Calculated properties

PBE run on HfTi2N3 (space group P-3m1) finished: cell length a = 3.093 Å, unit cell dimension c = 7.490 Å
r2SCAN run on HfZrSe4 (space group R-3m, #166) finished: N(E) within ~0.2 eV of EF = 0.219 states/eV per atom